{"compound": "W (110) on PbF₂ (110)", "method": "r²SCAN+rVV10", "interfacial distance [Å]": 2.06}
{"compound": "TiN (001) on CaO (001)", "method": "r²SCAN+rVV10", "interfacial distance [Å]": 2.35}
{"compound": "Zr(0001) on YOF(0001) (rhombohedral oxyfluoride structure)", "method": "r²SCAN+rVV10", "interfacial distance [Å]": 1.23}
{"compound": "Sb (0001) on LaAlO₃ (101̄4)", "method": "r²SCAN+rVV10", "interfacial distance [Å]": 2.58}
{"compound": "Ti (0001) on BaO-terminated BaZrO₃ (001)", "method": "r²SCAN+rVV10", "interfacial distance [Å]": 2.47}
{"compound": "Ti (0001) on SrO (110)", "method": "r²SCAN+rVV10", "interfacial distance [Å]": 2.09}
{"compound": "Ir (001) on SnO₂ (101)", "method": "r²SCAN+rVV10", "interfacial distance [Å]": 1.54}
{"compound": "Co (0001) on YAlO₃ (001)", "method": "r²SCAN+rVV10", "interfacial distance [Å]": 1.76}